Compound, Symmetry, System, Method, Remark, Formation energy [eV]
TiMoC2, "R3m, #160", "neutral molybdenum vacancy (VMo), molybdenum chemical potential at its upper limit", r2SCAN, -, 7.22
AlSiCN, "P3m1, #156", "neutral carbon vacancy (VC), carbon chemical potential at its upper limit", r2SCAN, -, 5.24
CuGaTeSe, Cc, "neutral Ga vacancy, Ga-rich", r²SCAN+rVV10, ends as Cu on Ga's site beside a vacancy of Cu, 1.34
HoTiGe, P4/nmm, "neutral Ho vacancy, Ho-rich", r2SCAN, ends as Ti on Ho's site beside a vacancy of Ti, 3.44